| Crystal | Symmetry | Theory | Remark | E_form [eV/atom] |
|---|---|---|---|---|
| Mg3Hg2Se5 | I-4m2 | BLYP+D3(BJ) | doubtful: it includes the strain energy of another functional's geometry | -0.95 |
| Ni2AlSiGe2 | P1 | LDA | doubtful: it includes the strain energy of another functional's geometry | -0.39 |
| Ti₂Zn₅Si | Pbam | HSE06 | doubtful: it includes the strain energy of another functional's geometry | -0.30 |
| Sr₅V₄O₁₅ | P3̄m1 | PBEsol | doubtful: two programs disagree under PBEsol | -2.84 |